Compound  Space group  Case  Theory  Remark  Result
SnGe  P63/mmc  -  GFN1-xTB (tight binding)  -  cell volume per atom 21.3 Å³ per atom
HfO8Ti2W  No. 8  uniaxial [010] strain of +3%  r²SCAN  -  cell length a 12.12 Å; cell parameter along the b axis 4.051 Å; unit cell dimension c 6.603 Å; D_calc 6.249 g cm⁻³; mean nearest-neighbour distance 1.909 Å; shortest O–neighbor distance in the first coordination shell 1.756 Å
AlGaInO6Sc  No. 146  -  SevenNet-0 (machine-learned potential)  -  ΔEf -2.42 eV/atom
MoCo2  Fd-3m  -  revTPSS  -  electronic density of states near the Fermi level (within about 0.2 eV) 1.508 states/eV per atom; degree of spin polarisation around EF -29.05 %; maximum site-projected spin moment 1.168 μ_B
CGePbSn  No. 25  -  GGA-PBE  -  cell length a 3.672 Å; cell parameter along the b axis 4.254 Å; unit cell dimension c 6.195 Å; D_calc 7.046 g cm⁻³; mean nearest-neighbour distance 2.386 Å
LaYTi2O6  P4/mmm  -  GGA-PBE  -  cell length a 3.922 Å; unit cell dimension c 7.832 Å; D_calc 5.783 g cm⁻³; mean nearest-neighbour distance 2.112 Å
MoS3SeW  No. 156  (0001)-plane biaxial strain: +3%  PBE+D3(BJ)  -  E_strain 25.65 meV per atom; mean biaxial stress (tension positive) 7.426 GPa
L12 Fe3Pt  Pm-3m  -  GGA-PBEsol  doubtful  average Fermi velocity 2.997 10⁵ m/s
C14 Laves phase Fe2Ti  -  uniaxial [0001] strain of +1.2%  GGA-PBEsol  -  calculated band gap 0.00 eV
C5Ta3W2  No. 166  (0001)-plane biaxial strain: +3%  r²SCAN  -  cell volume per atom 11.3 Å³ per atom
As2N2Nb3Ta  No. 8  -  GGA-PBEsol  -  average of the 6 shortest interatomic distances from the N site 2.313 Å
aluminium tantalate  No. 13  -  r²SCAN  -  ΔEf -3.20 eV/atom
AgCo2Cu  No. 187  -  LDA  -  cell volume per atom 11.9 Å³ per atom
CrFeNi2  No. 47  (001)-plane biaxial strain: -0.8%  MEAM (force field)  -  cell volume per atom 11.3 Å³ per atom
HgP2  P21/c  -  r²SCAN  -  calculated band gap 0.29 eV
C2SiTa  No. 156  -  PET-MAD-S 1.6 (machine-learned potential)  -  cell volume per atom 12.2 Å³ per atom